Simulation summary

YTiF₆ [Fm3̄m, cubic] by PBEsol → elastic constant C44 11.91 GPa, largest spin moment on one atom 0.750 μB, Poisson's ratio (Hill average) 0.331
Na6OTe2 [P-3m1] by PET-OMat-S (machine-learned potential) → elastic constant C44 15.45 GPa, Poisson's ratio (Hill average) 0.255, longitudinal speed of sound in a polycrystal 3.752 km/s, transverse speed of sound in a polycrystal 2.152 km/s, elastic Debye temperature 246.9 K
Pd₆InSn [Fm3̄m, cubic] by PET-OMat-S (machine-learned potential) → longitudinal speed of sound in a polycrystal 4.291 km/s, transverse speed of sound in a polycrystal 2.038 km/s, elastic Debye temperature 268.3 K
SrCuAl3 [Fmm2] by PBEsol → volume 19.8 Å³/atom